Computed values

- tetragonal Ruddlesden-Popper Hf2Sr3O7 [I4/mmm], under biaxial strain of -0.8% in the (001) plane: GGA-PBE hole effective mass mh* harmonically averaged over directions 1.446 mₑ, E(ε) − E(0) 1.839 meV atom⁻¹, mean in-plane stress σ∥ (positive = tensile) -2.469 GPa
- Ga2InAs3 [P6_3mc], at the lattice parameters of InGa2Sb3: PET-OMat-S+D3(BJ) (machine-learned potential) bulk elastic modulus 18 GPa
- NiCoSi4 [R-3m], under biaxial strain of +1% in the (0001) plane: GGA-PBEsol density of electronic states g(E) within roughly 0.2 eV on either side of the Fermi level 0.187 states/eV per atom, E(ε) − E(0) 2.652 meV atom⁻¹
- Fe3C2 [I4/mmm], under biaxial strain of +0.5% in the (001) plane: GGA-PBE density of electronic states g(E) within roughly 0.2 eV on either side of the Fermi level 0.974 states/eV per atom, spin polarization ratio near the Fermi energy -43.88 %, highest spin magnetic moment among all atomic sites 2.114 Bohr magnetons, E(ε) − E(0) 0.673 meV atom⁻¹, mean in-plane stress σ∥ (positive = tensile) 2.318 GPa
- Al3Ga2InAs6 [Pm]: r²SCAN mean bond length between the As site and its 4 nearest neighbours 2.489 Å
- AlGaPSb [R3m], (0001) plane strained biaxially by +2%, remaining dimensions unchanged: GGA-PBE mean nearest-neighbour distance 2.494 Å, minimum first-shell coordination distance d_min of Sb 2.632 Å, maximum first-shell bond length around antimony 2.709 Å
- Cs [Fm-3m]: GGA-PBEsol density of electronic states g(E) within roughly 0.2 eV on either side of the Fermi level 1.227 states/eV per atom, mean magnitude of the group velocity on the Fermi surface 5.501 10⁵ m/s, energy relative to the body-centred cubic (bcc) structure -1.06 meV atom⁻¹
- hcp Mg [P6_3/mmc], under biaxial strain of -2.4% in the (11-20) plane: vdW-DF-cx density of electronic states g(E) within roughly 0.2 eV on either side of the Fermi level 0.371 states/eV per atom, mean in-plane stress σ∥ (positive = tensile) -2.000 GPa
- BaSr2MgGe2O8 [P-3m1]: GGA-PBE ρ_calc 5.036 g/cc, mean nearest-neighbour distance 1.951 Å, lattice constant a 5.684 Å, c-axis length 7.191 Å, mean bond length between the Ge site and its 4 nearest neighbours 1.773 Å
- Sn3GeSi2N8 [Pm], +1.5% biaxial strain in the (001) plane: HSE06@PBE calculated minimum direct band gap 2.715 eV
- HfSi2O6 [C222], [001]–[100] shear strain: +4.5%: GGA-PBE mean nearest-neighbour distance 1.664 Å, minimum first-shell coordination distance d_min of Hf 1.939 Å, maximum first-shell bond length around hafnium 1.949 Å
- GaInO3 [R-3]: HSE06@PBE calculated minimum direct band gap 3.171 eV [experimental value: GaInO3 (β-Ga2O3 type, C2/m): band gap = 3.3 eV (approximate)]
- GaCo2LiO4 [C2/m], under biaxial strain of +3% in the (001) plane: r²SCAN cell volume per atom 10.0 Å^3/atom
- AlB2-type HfB2 [P6/mmm], +1.5% uniaxial strain along [0001]: WC density of electronic states g(E) within roughly 0.2 eV on either side of the Fermi level 0.092 states/eV per atom
- layered TiLiO2, ε_[1-100] = +1.6%, uniaxial: LAK density of states at the Fermi energy 0.409 states/eV per atom, mean magnitude of the group velocity on the Fermi surface 4.163 10⁵ m/s
- TiSi2O6 [C222], at 2 GPa: GGA-PBEsol lattice constant a 5.125 Å, unit-cell edge length b 9.357 Å, c-axis length 5.803 Å, ρ_calc 2.387 g/cc, mean nearest-neighbour distance 1.637 Å, minimum first-shell coordination distance d_min of Si 1.612 Å
- Ti2CaBaO6 [Amm2], under biaxial strain of +1% in the (001) plane: GGA-PBE maximum first-shell bond length around barium 2.959 Å, lattice strain perpendicular to the (001) planes -0.597 %
- AlBN2 [Cm], ε_[010] = +1.5%, uniaxial: GGA-PBEsol electron band mass 0.78 mₑ
- CuCoGe2 [Pnnm]: GGA-PBE density of electronic states g(E) within roughly 0.2 eV on either side of the Fermi level 0.595 states/eV per atom
- CSi11 [R3]: DFT-LDA elastic stiffness constant C33 249.6 GPa, elastic stiffness constant C44 54.18 GPa
- Zn3HgS4 [P3m1], under biaxial strain of +0.75% in the (0001) plane: Stillinger-Weber (force field) cell volume per atom 21.2 Å^3/atom
- VSe2 [P-3m1]: PBE+D3(BJ) (remark: not the ground state) ρ_calc 6.152 g/cc, mean nearest-neighbour distance 2.469 Å, lattice constant a 3.298 Å, c-axis length 5.984 Å, mean bond length between the V site and its 6 nearest neighbours 2.469 Å [experimental value: a = 3.35, c = 6.1 Å (1T)]
- Hg3Ca2Ge [R-3m]: GGA-PBEsol formation enthalpy -0.40 eV per atom
- beta-H2CoO2, (0001) plane strained biaxially by +1.6%, remaining dimensions unchanged: rev-vdW-DF2 spin polarization ratio near the Fermi energy -99.91 %, highest spin magnetic moment among all atomic sites 2.615 Bohr magnetons, E(ε) − E(0) 2.336 meV atom⁻¹, mean in-plane stress σ∥ (positive = tensile) 2.895 GPa